First-principles data

Q: What does HSE06+D3 give for chlorogermane (Cmc2_1, no. 36) (under 1 GPa pressure)?
A: The lattice parameter a is 6.916 Å, the cell parameter along the b axis is 5.386 Å, the cell parameter along the c axis is 8.125 Å, the mass per unit volume is 2.438 g/cm^3, the nearest-neighbor distance averaged over all atoms is 1.650 Å and the shortest Ge nearest-neighbour distance is 1.512 Å.

Task: estimate the DFT-r2SCAN result for Ga2Au2Pd3 (C2/m, no. 12) (uniaxially strained by -1% along [001]) (remark: doubtful: the cells may differ in a second way, such as a distortion that only some of them made, so their differences needn't come from the stated change).
Answer: lattice parameter a 8.202 Å, cell parameter along the b axis 4.008 Å, mass per unit volume 12.55 g/cm^3, nearest-neighbor distance averaged over all atoms 2.571 Å, shortest Pd nearest-neighbour distance 2.495 Å and longest Pd bond length in the first coordination shell 3.360 Å